Formula, Symmetry, Theory, Result
RbPbVO5, "C2/c, No. 15", r2SCAN, occupation n_4p per Rb atom 6.0; Rb 4p-band center vs. VBM (occupied states) -7.78 eV; occupation n_6s per Pb atom 0.9; Pb 6s-band center vs. VBM (occupied states) -6.74 eV; occupation n_6p per Pb atom 0.8; Pb 6p-band center vs. VBM (occupied states) -3.26 eV
Ba4IrAuBr2, P2/m, r2SCAN+rVV10, occupation n_5p per Ba atom 6.0; normalized first moment of the occupied Ba 5p projected density of states about E_F -14.15 eV; occupation n_5d per Ir atom 8.9; normalized first moment of the occupied Ir 5d projected density of states about E_F -1.75 eV; occupation n_5d per Au atom 9.8; normalized first moment of the occupied Au 5d projected density of states about E_F -4.97 eV